Simulation summary

Neutral P on the Pt site (site 3 of 3) in tetragonal Pt$_8$In$_2$P (P4/mmm) (pure-element reservoirs, 33-atom supercell) was studied in PET-MAD-S 1.6 (machine-learned potential), where its formation energy equals 1.58 eV. Within DFT (r2SCAN), a neutral Cl vacancy in KLiCu2Cl4 (I222) (32-atom cell, from the pure elements) is found to have a formation energy of 4.24 eV. Within DFT (PBEsol), monoclinic CsK$_5$H$_4$F$_2$ (C2/m) is found to have a mean electron effective mass of 1.02 m_e. The F_S defect (next to 3 Ta) in trigonal HfTaS2Te2 (P3m1) (on 1 of 8 sublattice sites) was studied in r²SCAN+D3(BJ), where its lattice constant a equals 3.653 Å, its lattice constant c equals 12.79 Å and its change in volume per atom equals 0.027 %. Within hybrid DFT (HSE06), the (110) surface of RuIr5Ga4 (P4/mmm) (8.0 Å film) (remark: doubtful: it includes the strain energy of another functional's geometry) is found to have a surface energy of 1.97 J/m2. hexagonal La$_2$Ni$_3$Ge(11$\bar{2}$0) (P$\bar{6}$m2) (t$_{film}$ = 6.1 Å) was studied in hybrid DFT (HSE06), where its work function equals 3.38 eV. A neutral La interstitial in La3Pt2Cu2Ge4 (Immm) (33-atom cell, from the pure elements) was studied in r²SCAN+SOC (remark: doubtful: it includes the strain energy of another functional's geometry), where its formation energy equals 2.69 eV. Within hybrid DFT (HSE06), trigonal potassium chromium disulfide (P$\bar{3}$m1) is found to have a lattice constant a of 3.627 Å, a lattice constant c of 7.220 Å, a density of 3.133 g/cm³, a mean distance to the nearest neighbour of 2.622 Å and a shortest distance between two atoms of 2.449 Å. A neutral missing As atom (site 5 of 7) in monoclinic In$_6$Ga$_2$As$_7$Sb (Cm) (supercell of 48 atoms) was studied in DFT-LDA, where its theoretical gap between filled and empty levels equals 0.000 eV. rhombohedral Cd$_2$AlIn$_3$O$_8$ (R$\bar{3}$m) was studied in DFT (PBEsol), where its bulk modulus equals 147 GPa. Within hybrid DFT (HSE06), orthorhombic thallium(I) fluoride(010) (Pmmn) (t$_{film}$ = 8.9 Å) is found to have a mean distance to the nearest neighbour of 2.462 Å, a distance between the film's outermost nuclei of 6.434 Å and a shortest distance between two atoms of 2.454 Å. ScClI2 (C2/m) was studied in GLLB-SC (remark: doubtful), where its mean electron effective mass equals 2.09 m_e.